According to r2SCAN, Chevrel-phase KMo₆S₈ has a largest local moment of 0.12 μB, a volume magnetization μ0M of 0.05 T, an unsigned degree of spin polarisation at EF of 40 % and an energy gain of the FM state over the most stable alternative spin configuration of 4.6 meV per magnetic atom.